compound; symmetry; case; theory; calculated VBM–CBM gap [eV]
Mg2SSe; P3m1; -; DFT-LDA; 2.6
Hf2SnSiO8; I-4m2; -; HSE; 5.3
Sb₂STe₂; No. 160; (0001) plane strained biaxially by +1.5%; HSE06@PBE; 0.5
WVC₂; No. 25; -; optB88-vdW; 0.0
In₂SeS; No. 6; -3% strain along the [100] axis, no transverse cell relaxation; HSE06@PBE; 1.4
PbZrO₂Se; No. 99; (100) plane strained biaxially by +2%; GW (G0W0@PBE); 2.9
GaB₃N₂As₂; No. 25; -; DFT-LDA; 0.2
Mg₃CdO₄; No. 221; biaxially strained by +2% in the (001) plane, cell otherwise fixed; HSE06@PBE; 2.4
CaMgPI; No. 160; using the CaMgPBr cell parameters; PBE0@PBE; 3.4
bismuth antimonate (BiSbO₄); No. 65; pressure: 8 GPa; HSE06@PBE; 1.9
HfZr₂TiN₄; No. 25; biaxially strained by +2% in the (001) plane, cell otherwise fixed; SCAN; 0.0
Sr2MgIrO6; Fm-3m; -; LAK; 0.0